Computed values

YBiO (P4/nmm) | r2SCAN+rVV10 | density: 8.15 g/cm^3 | energy relative to the most stable decomposition products: 108 meV per atom | cohesion energy: 5.63 eV per atom | DOS at the Fermi level: 0.16 per eV per atom
zinc tantalum nitride (ZnTa2N4) (P4122, #91) | r2SCAN | density: 9.66 g/cm^3 | energy relative to the most stable decomposition products: 149 meV per atom | cohesion energy: 6.09 eV per atom
VSe2 (Pnnm) | r2SCAN+D4 | density: 5.68 g/cm^3 | energy relative to the most stable decomposition products: 43 meV per atom | DOS at the Fermi level: 0.04 per eV per atom
Na2RhSiSe5 (P-1, #2), spin-restricted | r2SCAN+rVV10 | density: 4.46 g/cm^3 | cohesion energy: 3.58 eV per atom | DOS at the Fermi level: 0.499 per eV per atom